Simulation summary

Task: estimate the PBEsol on HSE06 geometries result for Co on Si's site in 3C-SiC (F-43m) (3C polytype, charge -1, spin 2, about D2d symmetry, nucleus: Si with 4 C at 1.85 to 1.89 Å, 3.08 Å from the atom with the most spin, mean of 8 alike) (remark: not a gapped ground state in this method; the isotropic part lacks core polarization).
Answer: isotropic ²⁹Si hyperfine coupling a -2.79 MHz and axial ²⁹Si hyperfine coupling b (A∥ = a + 2b) -0.53 MHz

Task: estimate the r2SCAN on HSE06 geometries result for a pair made of an interstitial Fe atom and a substitutional Au atom in silicon (charge +1, spin 1, about Cs symmetry, nucleus: Si with 3 Si at 2.36 to 2.38 Å, 1 Au at 2.49 Å and 1 Fe at 2.57 Å, 2.57 Å from the atom with the most spin, mean of 2 alike) (remark: may be spin-contaminated; the isotropic part lacks core polarization).
Answer: isotropic ²⁹Si hyperfine coupling a 14.9 MHz and axial ²⁹Si hyperfine coupling b (A∥ = a + 2b) 5.71 MHz